Y2Rh3Si (space group R-3m); r²SCAN; net magnetic moment μ 0.00 Bohr magnetons per atom
SrS4O13 (space group C2/c); r2SCAN+rVV10; density 2.74 g/cm^3; decomposition energy (negative if stable) 27 meV per atom; cohesive energy 4.47 eV/atom
ScTi2B2O2 (space group R-3m); r2SCAN+rVV10, for the best-conducting or the mean polarisation; energy ħω_pl of the lowest plasma resonance (highest-conductivity or mean polarisation) 16.66 eV
Nb8Pd (space group Fmmm); r2SCAN+rVV10; calculated energy gap 0.00 eV